DFT results

We ran r2SCAN+D3(BJ) on a neutral S-on-Te antisite (site 2 of 3) in Sn4S5Te3 (space group Pm) (24-atom cell) and found that its DOS within ~0.4 eV of EF is 0.117 states/eV per atom.